Calculated properties

1. PdSiSe (Pca2₁): r2SCAN number of electrons in occupied 4d states per Pd atom 9.0, occupied Pd 4d band centre relative to the VBM -3.81 eV, number of electrons in occupied 3p states per Si atom 2.4, occupied Si 3p band centre relative to the VBM -3.50 eV, number of electrons in occupied 4p states per Se atom 4.4, occupied Se 4p band centre relative to the VBM -3.35 eV
2. C₂₃H₁₈Ag₂N₁₂ (P1): r2SCAN+rVV10 number of electrons in occupied 1s states per H atom 0.7, occupied H 1s band centre relative to the VBM -5.78 eV